Computed values

When a Zn atom (bonded to 3 O; to 5 O without the defect; 2.56 Å from the defect) at an O vacancy (charge +2; the missing O was bonded to 1 Ga and 3 Zn; nearest metals Zn at 2.2 Å, Ga at 2.3 Å, Zn at 2.5 Å, Zn at 2.6 Å and Ga at 3.1 Å) in a-InGaZnO (In:Ga:Zn = 1:3:6) is calculated with r2SCAN (remark: such values missed their lab check; a learned potential made the glass; includes a lasting rearrangement of the glass), the quadrupole coupling C_Q of ⁶⁷Zn is 39.6 MHz and the field-gradient asymmetry η is 0.36. When a Zn atom (bonded to 4 O; 2.49 Å from the defect) at interstitial H (charge +1; as a hydroxyl; nearest metals Zn at 2.4 Å, Ga at 2.4 Å, Zn at 2.5 Å, Zn at 2.7 Å and Ga at 2.9 Å) in amorphous oxide of Ga and Zn in the atomic ratio 1:2 is calculated with LAK on r²SCAN geometries (remark: such values missed their lab check; a learned potential made the glass), the quadrupole coupling C_Q of ⁶⁷Zn is -44.0 MHz. We ran HSE06 on r²SCAN geometries on a Zn atom (bonded to 4 O at 1.91 to 2.00 Å) in amorphous oxide of Ga and Zn in the atomic ratio 1:1 (quenched sample no. 3, free of defects) (remark: such values missed their lab check; a learned potential made the glass) and found that its quadrupole coupling C_Q of ⁶⁷Zn is -12.9 MHz. We ran HSE06 on r²SCAN geometries on a Zn atom (bonded to 4 O at 1.93 to 2.04 Å) in amorphous oxide of Ga and Zn in the atomic ratio 1:5 (quenched sample no. 6, free of defects) (remark: such values missed their lab check; a learned potential made the glass) and found that its quadrupole coupling C_Q of ⁶⁷Zn is 20.9 MHz. When a Zn atom (bonded to 4 O; 2.83 Å from the defect) at interstitial H (charge +1; as a hydroxyl; nearest metals Zn at 2.4 Å, Zn at 2.4 Å, Zn at 2.5 Å, Zn at 2.8 Å and Zn at 2.8 Å) in amorphous oxide of In and Zn in the atomic ratio 1:5 is calculated with HSE06 on r²SCAN geometries (remark: such values missed their lab check; a learned potential made the glass), the quadrupole coupling C_Q of ⁶⁷Zn is 25.7 MHz. We ran HSE06 on r²SCAN geometries on a Zn atom (bonded to 4 O at 1.88 to 2.19 Å) in amorphous oxide of In and Zn in the atomic ratio 1:3 (quenched sample no. 6, free of defects) (remark: such values missed their lab check; a learned potential made the glass) and found that its quadrupole coupling C_Q of ⁶⁷Zn is 31.4 MHz. We ran HSE06 on r²SCAN geometries on a Zn atom (bonded to 4 O at 1.92 to 2.09 Å) in amorphous oxide of In and Zn in the atomic ratio 5:1 (quenched sample no. 3, free of defects) (remark: such values missed their lab check; a learned potential made the glass) and found that its quadrupole coupling C_Q of ⁶⁷Zn is 23.6 MHz. We ran LAK on r²SCAN geometries on a Zn atom (bonded to 4 O; 2.90 Å from the defect) at interstitial H (charge +1; as a hydroxyl; nearest metals Zn at 2.4 Å, In at 2.7 Å, In at 2.7 Å, Zn at 2.9 Å and Zn at 3.0 Å) in a-InGaZnO (In:Ga:Zn = 2:1:3) (remark: such values missed their lab check; a learned potential made the glass; the sign means little, as η is near 1) and found that its quadrupole coupling C_Q of ⁶⁷Zn is 32.8 MHz.